| Formula | Space group | Theory | ΔE_f [eV/atom] |
|---|---|---|---|
| K2AcLaSe4 | P2/m | r²SCAN+SOC | -2.10 |